Computed values

B3LYP-D4/C-PCM predicts that the second transition state in the aqueous cleavage of the Si-C bond of Si(OSiH3)2(OH)-CH3 (a cluster model of a low-k organosilicate) by OH⁻ with N(CH3)4⁺ (3 further explicit waters, etchant at 1 mol/L, its parts already together, associative path; at this point: Si-C breaks and H transfer) has a Si–C(leaving group) distance of 2.709 Å and a magnitude of the unstable-mode frequency of 437 cm-1.
B3LYP-D4/C-PCM gives the second intermediate in the aqueous cleavage of the Si-C bond of Si(OH)2F-CH2SiH3 (a cluster model of SiC or SiCO) by NH2O⁻ (3 further explicit waters, etchant at 1 mol/L, associative path; at this point: adduct) a Si–C(leaving group) distance of 1.945 Å.
ωB97X-D3(BJ) gives the reactant complex of the gas-phase reaction HfCp2Cl2 + SiH(OSiH3)3 → HfHCpCl2 + Si(OSiH3)3(cyclo[CHCHCHCHCH]) (singlet; second reactant: a molecular model of a hydride; surface modeled: silica) a Si-C bond distance (bond that forms during the reaction) of 3.98 Å and a silicon-carbon bond order from Mayer analysis for the bond that the reaction forms of 0.00.
ωB97X-D3(BJ) predicts that an intermediate of the gas-phase reaction Ru(C2H5)Cp(CO)2 + Si(NH2)4 → Ru(C2H5)(NH2)(CO)2 + Si(NH2)3(cyclo[CHCHCHCHCH]) (singlet, with both the old and the new bonds; second reactant: a molecular model of an amino group; surface modeled: silicon nitride) has a Si-C bond distance (bond that forms during the reaction) of 1.95 Å and a silicon-carbon bond order from Mayer analysis for the bond that the reaction forms of 0.87.
B3LYP-D4/C-PCM predicts that the second transition state in the aqueous oxidation of the Si-C bond of SiF3-CH2SiH3 (a cluster model of SiC or SiCO) by peracetic acid (3 further explicit waters, etchant at 1 mol/L, multistep oxidation; at this point: C-O forms, Si-C breaks and O-O breaks) has a Si–C(leaving group) distance of 2.012 Å and a magnitude of the unstable-mode frequency of 568 cm-1.
ωB97X-D3(BJ) predicts that the gas-phase ligand exchange SiHCl3 + Ga(CH3)3 → SiHCl2CH3 + Ga(CH3)2Cl has a r_Si–C (new bond in product 1) of 1.85 Å, a Mayer's bond order for the new silicon-carbon bond in the first-listed product of 1.15, a Hirshfeld charge q(Si) in the first product of 0.36 e, a d(Ga–Cl) of the new bond in the second product of 2.17 Å, a MBO of the newly formed Ga–Cl bond in product 2 of 1.04 and a Ga Hirshfeld charge (product 2) of 0.53 e.
ωB97X-D3(BJ) predicts that the protonolysis reaction SiClI2CH3(g) + HI(g) → SiClI3(g) + CH4(g) has a R_Si–C (reacting bond in reactant 1) of 1.85 Å, a first-reactant Mayer bond order for the Si–C bond that undergoes reaction of 1.19, a Si partial charge in the first reactant (Hirshfeld scheme) of 0.27 e, a bond distance d(H–I) (reactant 2, reacting bond) of 1.61 Å and a Mayer bond order in reactant 2 of the H–I bond involved in the reaction of 0.99.
B3LYP-D4/C-PCM predicts that SiF3-CH2NH2 in water (prior to attack on the bond marked by the dash) has a Si–C(leaving group) distance of 1.837 Å.
B3LYP-D4/C-PCM predicts that the first transition state in the aqueous cleavage of the Si-C bond of SiF3-C(SiH3)3 (a cluster model of SiC or SiCO) by HF (3 further explicit waters, etchant at 1 mol/L, associative path; at this point: Si-F forms and H transfer) has a Si–C(leaving group) distance of 1.832 Å, a magnitude of the unstable-mode frequency of 144 cm-1, a Si···F distance for the bond being formed of 2.474 Å and a ∠(incoming group···central atom–leaving group) of 83 deg.
B3LYP-D4/C-PCM predicts that the second transition state in the aqueous cleavage of the Si-C bond of SiF3-CH2SiH3 (a cluster model of SiC or SiCO) by F⁻ with NH4⁺ (3 further explicit waters, etchant at 1 mol/L, its parts already together, associative path; at this point: Si-C breaks and H transfer) has a Si–C(leaving group) distance of 2.166 Å and a magnitude of the unstable-mode frequency of 1483 cm-1.
ωB97X-D3(BJ) predicts that the transition state of the gas-phase protolysis Si(CH3)2(N(CH3)2)(OCH3) + CH3OH → Si(CH3)(N(CH3)2)(OCH3)2 + CH4 (singlet path) has a length of the breaking Si–C bond of 2.24 Å, an order of the breaking silicon-carbon bond from Mayer analysis of 0.69, a length of the breaking H–O bond of 1.09 Å, an order of the breaking hydrogen-oxygen bond from Mayer analysis of 0.60, an incipient Si–O bond distance of 1.88 Å and a Mayer's bond order for the nascent silicon-oxygen bond of 0.61.
B3LYP-D4/C-PCM gives the first transition state in the aqueous cleavage of the Si-C bond of SiH-CH2 at a corner of the cage Si4(CH2)6, whose other corners bear H (a cluster model of SiC) by F⁻ (3 further explicit waters, etchant at 1 mol/L, associative path; at this point: Si-F forms) a Si–C(leaving group) distance of 1.953 Å, a magnitude of the unstable-mode frequency of 141 cm-1, a Si···F distance for the bond being formed of 2.218 Å and a ∠(incoming group···central atom–leaving group) of 171 deg.
B3LYP-D4/C-PCM gives the intermediate in the aqueous cleavage of the Si-C bond of SiF3-CH2Si(OH)3 (a cluster model of SiC or SiCO) by HF (3 further explicit waters, etchant at 1 mol/L, associative path; at this point: adduct) a Si–C(leaving group) distance of 1.869 Å.
B3LYP-D4/C-PCM gives the intermediate in the aqueous cleavage of the Si-C bond of Si(OH)3-CH3 (a cluster model of a low-k organosilicate) by OH⁻ (2 further explicit waters, etchant at 1 mol/L, associative path; at this point: adduct) a Si–C(leaving group) distance of 1.887 Å.